First-principles data

## diamond cubic silicon (space group Fd-3m), Br_{Si} center
HSE06 results
remark: a charge may not be stable
zero phonon line (electron capture at charge +2): 0.89 eV
relaxation energy (electron capture at charge +2): 0.03 eV
emission peak if radiative (electron capture at charge +2): 0.86 eV
emission width at 300 K (electron capture at charge +2): 0.09 eV

## reaction of an adsorbed hydrogen atom with TiF2* to produce surface-bound TiF and HF species on the Si-terminated C49-TiSi2(021) facet (unit cell with a < c < b)
harmonic transition-state theory on RPBE//rev-vdW-DF2 results
remark: the saddle is only one stage's, and another may be higher; DFT didn't follow the whole path
log10 of the backward rate constant in s⁻¹ (300 °C, per site at unit coverages): 8.5

## ytterbium-doped GaN, rocksalt phase, doping level 33.3% of cation sites, 0 GPa, Ga32Yb16N48 quasirandom supercell, single configuration
PBEsol results
remark: not checked against measurements
lattice constant a: 4.489 Å

## shorted metal-ferroelectric-metal structure of Pca2_1 Hf0.5Zr0.5O2(001) with W(111) as top and bottom electrodes, MFM stack with abrupt interfaces, single-domain ordered-alloy FE of 8 cation layers, BCC tungsten strained to the FE lattice, P counted from nonpolar cubic fluorite
RPBE on r2SCAN+rVV10 geometries results
remark: not checked against measurements; the electrode is strained by up to 6.7%
out-of-plane electric field in the film (negative if it opposes the polarization): 3.4 MV/cm

## an isolated pair of neutral Mn and W atoms, lowest electronic state found
scalar-relativistic r2SCAN results
highest occupied orbital energy (1.3 Å apart): -3.46 eV
highest occupied orbital energy (1.4 Å apart): -3.44 eV
highest occupied orbital energy (1.5 Å apart): -3.45 eV
highest occupied orbital energy (1.6 Å apart): -3.48 eV
highest occupied orbital energy (1.8 Å apart): -3.76 eV
highest occupied orbital energy (2 Å apart): -3.81 eV

## gas-phase dissociation Se(OH)(OiPr)⁻ → Se(OH)⁻ + OiPr
ωB97M-V//ωB97X-D3(BJ) results
remark: not checked against measurements
dissociation energy at 0 K: 1.48 eV

## Ru(0001) slab with an ordered (2×2) overlayer of O adatoms in threefold hcp positions (¼ monolayer), C atom (bonded to 3 H and C; 5.5 Å above the adsorbate-free surface's top heavy atom; one of 3 alike) of intact adsorbed Si(OEt)4, surface concentration Γ = 0.99 nm⁻²
r2SCAN on r2SCAN+rVV10 geometries results
Bader charge of C (ground state): 0.01 e
range of the initial-state C 1s shifts over the like atoms (highest less lowest): 0.16 eV

## monoclinic InGaZnO4 (IGZO) (space group P2/m), H_{i}–Al_{Ga} pair, Ga and Zn ordered in rows, charge +1, C1 but nearly Cs symmetry, local vibrational mode: the 2nd highest of 4, a bend or wag of H across its bond to O
r2SCAN results
isotope shift of the harmonic wavenumber (¹⁸O in place of ¹⁶O at an O 0.97 Å from the defect's H): -2.7 cm-1

## alpha-Al2O3 (space group R-3c), Si on Al's site next to a vacancy of O, charge +1, atom: Al with 5 O at 1.85 to 1.96 Å, 1.9 Å from the defect
HSE06 ΔSCF on r2SCAN geometries results
remark: such values missed their lab check, which had only other elements
core-level Al 2p binding-energy shift (relative to the perfect crystal): 0.25 eV

## B3 aluminum antimonide, P_{Al} center
DD-RSH-CAM results
remark: a charge may not be stable
lowest stable charge: -2 e

## gas-phase oxidative addition Ir(hfac)(CO) + NH3 → IrH(hfac)(NH2)(CO), hfac: hexafluoroacetylacetonate
PW6B95-D3(BJ)//ωB97X-D3(BJ) results
remark: the same calculation in ωB97M-V missed its lab check on transition metals' reaction enthalpies; a species has a lower, rearranged form
reaction enthalpy at 298 K: -128.7 kJ/mol

## a-SiO2 (free OH termination) + 0.7 HCl(ads)/nm² in a rearranged geometry, periodic surface cell, 1.45 nm² in area
RPBE//r2SCAN+rVV10 results
remark: a rebuilt layer, which a real surface needn't reach; one patch of a glass that a learned potential made
shift of the vacuum level from the unmodified surface (against the potential deep in the slab): 0.23 eV

## amorphous form of ZrF4, reaction Zr* + 4 F* + 2 SiCl4(g) → Zr vacancy + ZrF2Cl2(g) + 2 SiFCl3(g) at a top Zr atom (originally bonded to 6 F), periodic surface cell, 1.39 nm² in area
RPBE//r2SCAN+rVV10 results
remark: r2SCAN+rVV10 missed its lab check on which materials etch; one site of one small amorphous model
overall reaction energy per atom removed: 0.89 eV

## MgO (space group Fm-3m), F on O's site, charge +1, atom: O with 6 Mg at 2.08 to 2.14 Å, 2.9 Å from the defect
r2SCAN results
Bader charge of O (ground state): -1.66 e
change in the Bader charge of O (from the perfect crystal): 0.01 e

## gaseous SiMe3(NHEt)
PBE0-D3(BJ) results
Si-C distance (centre to ligand): 1.877 Å
Si-N distance (centre to ligand): 1.725 Å
intrinsic atomic orbital charge on the central Si: 1.30 e
Bader charge on the central Si: 2.94 e

## the reaction CH2C(O)CHC(CH2)O* + O* → CH2C(O)CHC(CH)O* + OH* on Co(0001)
harmonic transition-state theory on r2SCAN+rVV10//rev-vdW-DF2 results
remark: the same calculation in rev-vdW-DF2 missed its lab check on barriers; its magnetic state may differ from rev-vdW-DF2's
log10 of the forward rate constant in s⁻¹ (200 °C, per site at unit coverages): -2.8
log10 of the forward rate constant in s⁻¹ (300 °C, per site at unit coverages): 0.1
log10 of the forward rate constant in s⁻¹ (400 °C, per site at unit coverages): 2.0
log10 of the backward rate constant in s⁻¹ (300 °C, per site at unit coverages): 1.9

## an O vacancy in amorphous In-Ga-Zn oxide (In:Ga:Zn = 4:2:3), 168-atom sample no. 1, Fermi level at the conduction band minimum, against ½O2
HISS results
remark: a learned potential made the glass; not checked against measurements
lowest formation energy plus long-range migration barrier (charge +2): 4.67 eV

## the bcc Mo(110) / about 5 Å of melt-quenched TiN / bcc Mo(110) junction, the lowest in energy of 3 small samples, listed from the bottom up, close-packed rows parallel
PBEsol + Landauer transport results
remark: the same calculation in r2SCAN missed its lab check on sharp joins of pure metals; a learned potential made the glass; the film has reacted with the leads
specific resistance: 2.10 fΩ m²
mean electron reflection probability: 71.6 %
Landauer conductance per area: 0.3403 ×10¹⁵ S/m²

## V_O defect in the interface region of a-Al2O3 on a-In3GaZn2O8, in the amorphous In3GaZn2O8, 2.6 Å away from interface 1
r2SCAN results
remark: one site in one model; one charge is only metastable; the glass itself may hold the carrier; the defect moves or rebonds away from this site; a lower structure may be missing; the same calculation in HSE06 missed its lab check
transition level above valence band of amorphous In3GaZn2O8 (+2/+1): 1.26 eV
transition level above valence band of amorphous In3GaZn2O8 (+2/0): 1.19 eV

## cubic Al (aluminum) (space group Fm-3m), cleavage along a (111) plane doped with Ge at Al sites, 1 Ge per 4 primitive in-plane unit cells (planar density 3.63 × 10¹⁴ cm⁻²), electrically neutral cell, fracture plane between layers initially 2.30 Å apart
r2SCAN results
traction (at a rigid opening of 0.25 Å): 9.65 GPa
traction (at a rigid opening of 0.45 Å): 11.7 GPa
traction (at a rigid opening of 0.65 Å): 10.9 GPa
traction (at a rigid opening of 0.9 Å): 8.77 GPa
traction (at a rigid opening of 1.4 Å): 5.21 GPa
traction (at a rigid opening of 2.2 Å): 2.27 GPa

## a-TiO2 slab with 4.1 surface OH per nm², MoCl5 adsorbed on a full inhibitor layer of butylphosphonic acid (bound by BuPO3H2 + OH* → PC4H10O3* + H2O; 3.4 per nm²), less one molecule per cell,, 1.46 nm² surface unit cell, gas-phase pressure of 10 Pa
transition-state theory on r2SCAN+rVV10 results
remark: not checked against measurements; one patch of a glass that a learned potential made; the reference layer relaxed to a lower form; with estimated vibrations
log10 of the equilibrium fractional coverage by the intact molecule, ignoring reactions (400 °C): -6.0

## c-[C(CH3)(NCH3)N(CH3)Si]* → SiC(CH3)(NCH3)2* on Ir(111)
harmonic transition-state theory on r2SCAN+rVV10//rev-vdW-DF2 results
remark: the same calculation in rev-vdW-DF2 missed its lab check on barriers; only an estimate, as no saddle converged; further bonds break past the saddle
log10 of the forward rate constant in s⁻¹ (200 °C): -12.9
log10 of the forward rate constant in s⁻¹ (300 °C): -8.4
log10 of the forward rate constant in s⁻¹ (400 °C): -5.1

## amorphous indium-gallium oxide (1:1 In:Ga), In atom (neighbours O at 2.07, 2.12, 2.15, 2.20 and 2.34 Å; nearest metal Ga at 2.93 Å; 2.23 Å from the defect) at an O vacancy (charge +1; the missing O was bonded to 3 In and 1 Ga; nearest metals In at 2.1 Å, In at 2.2 Å, In at 2.5 Å, Ga at 3.2 Å and Ga at 3.2 Å)
r2SCAN results
remark: not checked against measurements; a learned potential made the glass; this method's Ga and In couplings were 30 to 70% too small in two measured radicals; the isotropic part lacks core polarization; this form is never the stable one in HSE06
isotropic ¹¹⁵In hyperfine coupling: 830 MHz
principal ¹¹⁵In hyperfine value (smallest in size): 802 MHz
principal ¹¹⁵In hyperfine value (middle in size): 805 MHz
principal ¹¹⁵In hyperfine value (largest in size): 883 MHz

## cristobalite-like germanium diselenide (space group I-42d), Na_{Ge} center
DD-RSH-CAM results
remark: this charge state isn't settled
distance from the Na atom to its nearest neighbour, Se (charge +3): 2.89 Å
displacement of the Na atom from the lattice site (charge +3): 1.77 Å
distance from the Na atom to its nearest neighbour, Se (charge +1): 2.70 Å
displacement of the Na atom from the lattice site (charge +1): 1.91 Å
distance from the Na atom to its nearest neighbour, Se (charge 0): 2.70 Å
displacement of the Na atom from the lattice site (charge 0): 1.94 Å